{"compound": "SiO2 (amorphous, Si-CH3 surface density 4.1/nm²)", "system": "reaction MoCl5 → MoCl4(CH3)* + Cl* (in which the surface's Si-C bond parts, with what it took from the surface in brackets), at a gas pressure of 10 Pa, in a 1.45 nm² simulation cell", "method": "transition-state theory on r²SCAN+rVV10", "remark": "this method missed its lab check on sticking probabilities; may include the release of crowding strain; one patch of a glass that a learned potential made; the slab may have a lower form", "log10 of the site-normalised net rate (s⁻¹) at 150 °C, parallel reactions not considered": -21.6, "log10 of the site-normalised net rate (s⁻¹) at 250 °C, parallel reactions not considered": -17.7, "log10 of the site-normalised net rate (s⁻¹) at 350 °C, parallel reactions not considered": -15.1, "log10 of the site-normalised net rate (s⁻¹) at 450 °C, parallel reactions not considered": -13.2}
{"compound": "polar orthorhombic (Pca21) ZrO2 with Cr on 6.25% of the cation sites and compensating vacancies on 1.56% of the O sites", "system": "0 GPa, one Zr30Cr2O63 quasirandom supercell, spatially uniform +P to −P switching, tetragonal pathway", "method": "r²SCAN+rVV10", "volume per cation at the transition state [Å3]": 33.88, "theoretical energy band gap (at the transition state) [eV]": 1.77}